Co(0001) (clean surface), surface Co atom (bonded to 9 Co, and to Hf of the adsorbate; 0.2 Å below the adsorbate-free surface's top heavy atom) beside intact adsorbed HfI4, surface coverage 1.19 nm⁻² by PBEsol ΔSCF on r2SCAN+rVV10 geometries (remark: its lab check passed, but had no case like this; its calibration, in a metal, may not carry over; about the mean of a spin-split line) -> BE(Co 2p3/2) relative to the Fermi edge with single-line experimental calibration 778.41 eV